Crystal  Symmetry  System  Theory  Remark  ΔE vs. Pm order [meV atom⁻¹]
orthorhombic ZnMgO2  Pmn21  -  r2SCAN+rVV10  doubtful: it includes the strain energy of another functional's geometry  0.397
triclinic Fe2La2SiGe3  P1  -  r2SCAN+rVV10  doubtful: it includes the strain energy of another functional's geometry  32.95
triclinic PdAg3PtNb  P1  -  HSE06  doubtful: it includes the strain energy of another functional's geometry  0.070
monoclinic Zn2SSe  Cm  -  PET-OMat-S (machine-learned potential)  -  1.680
monoclinic ZrMgK2Se3S  C2/m  C2/m ordered phase, 50% dissimilar pairs  HSE06  -  12.01
monoclinic Al2GaIn3Sb6  Cm  Cm ordered phase, 50% dissimilar pairs  r2SCAN  -  0.129
Mo2SSe3  P1  -  r2SCAN+rVV10  -  19.94
orthorhombic Pd2Cs4Te3Se  Cmc21  Cm ordered phase, 50% dissimilar pairs  Hartree-Fock  doubtful: it includes the strain energy of another functional's geometry  3.663
monoclinic ZrHf3O8  Cc  -  LDA  doubtful: it includes the strain energy of another functional's geometry  0.194
triclinic MgAgCaSr  P-1  -  HSE06  doubtful: it includes the strain energy of another functional's geometry  -11.85
triclinic SnCrRbSe4  P1  P1 ordered phase, 56% dissimilar pairs  HSE06  doubtful: it includes the strain energy of another functional's geometry  -10.83
monoclinic CoFe5MnGe  Cm  -  SevenNet-0 (machine-learned potential)  -  -3.479
orthorhombic NiPtZr2Si4  Cmc21  Cmc21 ordered phase, 50% dissimilar pairs  revTPSS  doubtful: it includes the strain energy of another functional's geometry  -12.82
TaV3Co4Ge4  P-1  -  HSE06  doubtful: it includes the strain energy of another functional's geometry  2.316
Bi4SeSTe4  C2/m  C2/m order with 100% unlike pairs  HSE06+D3  -  0.073
monoclinic GaAl3N3P  Cm  -  PBE0  doubtful: it includes the strain energy of another functional's geometry  -1.617